Q: What does PBEsol give for C at the coincidence boundary between Ru (0001) and TiN (001) (A = 1.01 nm² per solute, coincidence lattice of 16:11 surface meshes, azimuthal rotation 4.3°, TiN strained by 3.1% and -0.2%) (remark: not checked against measurements; an idealized interface, with no sites tried inside the TiN)?
A: The ΔE_seg for the lowest-energy segregation site, bulk Ru interstitial reference (negative = attractive) is -0.95 eV.